According to transition-state theory on r²SCAN+rVV10 (no better than guessing on published processes), the initial uptake of tetrakis(ethylmethylamido)hafnium after the inhibitor bis(dimethylamino)dimethylsilane (100 Pa; a layer with a one-molecule gap in each cell wherever it stays) on bare W(110) as against amorphous SiO2 with 4.1 × 10¹⁴ OH/cm² (10 Pa precursor partial pressure) (remark: this method missed its lab check on sticking probabilities; first steps on ideal surfaces, not a film's selectivity; one patch of a glass that a learned potential made; the slab has a lower form; this approach missed its lab check on selectivity; uptake on SiO2 may be too high) has a log10 of the uptake rate ratio of W(110) to SiO2 at 150 °C of 0.6, a log10 of the uptake rate ratio of W(110) to SiO2 at 250 °C of 1.8 and a log10 of the uptake rate ratio of W(110) to SiO2 at 350 °C of 2.6.